{"compound": "Li₂PHSe₄", "space_group": "Pmn2₁", "method": "HSE06", "calculated smallest direct gap [eV]": 2.57, "calculated band gap including spin-orbit coupling [eV]": 2.29}
{"compound": "L10 VRh", "method": "r2SCAN", "ε′(633 nm)": 2.4, "imaginary part of the dielectric function at 633 nm": 48}
{"compound": "Ra₂PbO₄", "space_group": "I4/mmm", "method": "HSE06", "calculated energy band gap [eV]": 2.2}
{"compound": "Bi₂PoO₄Se", "space_group": "P4/mmm", "method": "r2SCAN shifted to the HSE06 gap", "calculated absorption onset relative to the band gap [eV]": 0.88, "E_onset (direct absorption, α = 10/μm) [eV]": 2.40, "589 nm absorption coefficient due to k-conserving transitions [per μm]": 0.48, "ideal solar conversion efficiency of a 0.5 micron thick PV cell without phonon-assisted absorption [%]": 10.2}
{"compound": "Cs₂AgCaF₆", "space_group": "P4/mmm", "method": "r2SCAN", "bare plasma frequency ω_pl [eV]": 1.67, "r.m.s. Fermi speed [×10⁵ m/s]": 4.12, "ρλ [×10⁻¹⁶ Ω m²]": 78.0, "smallest intraband plasma frequency [eV]": 0.02, "Drude plasma energy (maximum over directions) [eV]": 2.05, "figure of merit ρλ along the optimal transport axis [×10⁻¹⁶ Ω m²]": 52.0}
{"compound": "InVSbO₆", "space_group": "C2/c", "method": "HSE06", "max. abs. magnetic moment per V atom (within atomic spheres) [μ_B]": 0.80}
{"compound": "C9H14O2", "space_group": "P21", "method": "r2SCAN+rVV10 shifted to the HSE06 gap", "refractive index n (λ → ∞)": 1.60, "clamped-ion dielectric permittivity ε(∞)": 2.57, "589 nm refractive index": 1.62, "Δn (long-wavelength limit)": 0.065, "birefringence Δn at 589 nm": 0.070, "Abbe coefficient": 64}
{"compound": "Y₅Co₂Ag₂", "space_group": "P-1", "method": "r2SCAN", "enthalpy of formation [eV atom⁻¹]": -0.1}